- clean ruthenium (0001) surface, reaction Ru(EtCp)2 → C14H17Ru* + H* (by C-H scission; Ru(EtCp)2 = bis(ethylcyclopentadienyl)ruthenium) at a full inhibitor layer of isopropanol (bound by iPrOH → C3H7O* + ½ H2; 3.8 per nm²), 1.57 nm² cell: r²SCAN+rVV10 (remark: an unconfirmed saddle; the inhibitors move aside, over an unknown barrier) q_B(reacting C, TS) from Bader charge analysis -0.28 e, q_B(reacting H, TS) from Bader charge analysis -0.03 e
- clean copper (111) surface, reaction pyrrole → C4H4N* + H* (by C-H scission), 0.88 nm² cell: r²SCAN+rVV10 q_B(reacting C, TS) from Bader charge analysis 0.13 e, q_B(reacting H, TS) from Bader charge analysis -0.05 e
- bare W(110), reaction nPrCOOH → C4H7O2* + H* (by C-H scission; nPrCOOH = butanoic acid), 1.13 nm² cell: r²SCAN+rVV10 q_B(reacting C, TS) from Bader charge analysis -0.11 e, q_B(reacting H, TS) from Bader charge analysis -0.19 e